DFT results

CdPb2S2Se (Imm2) by GLLB-SC => electron band mass 0.20 m_e
ReO3-type tungstic oxide by MN12-SX (remark: doubtful) => electron band mass 0.28 m_e; vs expt.: WO3 (P21/c): electron mass 0.9 m_e (298 K, approximate value)
COSe (R3m) by TASK (remark: doubtful) => electron band mass 2.69 m_e
Al4In2As5Sb (P3m1) by hybrid DFT (HSE06) => electron band mass 0.11 m_e
ZrLa2MgO6 (R-3) by DFT-PBEsol => electron band mass 1.96 m_e
calcium metavanadate (C2/m), -1% uniaxial strain along [010] by DFT (LDA) (remark: doubtful) => electron band mass 4.75 m_e
Si2H12B2N2 (P21/c) by DFT (LDA) => electron band mass 0.87 m_e
CCl3F3Sn (C2/m) by rVV10 (remark: doubtful) => electron band mass 2.03 m_e